compound  space group  case  functional  total magnetic moment per cell [μ_B]  highest spin moment of any atom [μ_B]
Hf3Zr4VN8  R-3m  neutral zirconium vacancy (Vac_Zr) (site 2 of 2), calculated in a cell of 32 atoms  hybrid DFT (HSE06)  5.105  2.055
InAlTe3  Cc  cadmium-on-aluminum substitution (Cd_Al), 1/6 substitution  TASK  1  0.255